DFT results

Formula, Symmetry, Method, Shear modulus [GPa], Young's modulus [GPa]
WMn3B4, P21/m, r2SCAN, 184, 443